{"formula": "Mn5Ge3N8", "sg": "P1", "xc": "r²SCAN", "largest atomic moment [μB]": 3.71, "magnetisation [T]": 0.00, "lead of parallel spins over the best other order [meV per magnetic atom]": -182}
{"formula": "tetragonal PbMnTc2O6", "sg": "P42mc", "xc": "r2SCAN+U", "largest atomic moment [μB]": 4.23, "magnetisation [T]": 0.00, "lead of parallel spins over the best other order [meV per magnetic atom]": -170.2}
{"formula": "monoclinic CsMnFe2Se4", "sg": "P2", "xc": "r²SCAN", "largest atomic moment [μB]": 4.01, "magnetisation [T]": 0.00, "lead of parallel spins over the best other order [meV per magnetic atom]": -379}
{"formula": "tetragonal ZnMn2O3", "sg": "I-4m2", "xc": "r²SCAN", "largest atomic moment [μB]": 3.87, "magnetisation [T]": 0.00, "lead of parallel spins over the best other order [meV per magnetic atom]": -262}